According to DFT-r2SCAN, Zr6CoSi2 (P31m) has a lattice constant a of 7.526 Å and a lattice constant c of 3.522 Å. According to DFT-r2SCAN, orthorhombic Ga₂Ni₄ZrSc (No. 38) has a lattice constant a of 8.057 Å, a lattice constant b of 4.050 Å, a lattice constant c of 7.019 Å, a density of 7.402 g/cm³, a mean distance to the nearest neighbour of 2.490 Å and a mean distance from Zr to its 8 nearest neighbours of 2.683 Å. According to DFT-PBEsol, tetragonal strontium hafnium oxide has a lattice constant a of 5.715 Å and a lattice constant c of 8.270 Å. At the DFT-r2SCAN level, tetragonal ZnK₃F₆ (No. 87) shows a lattice constant a of 6.014 Å and a lattice constant c of 8.949 Å.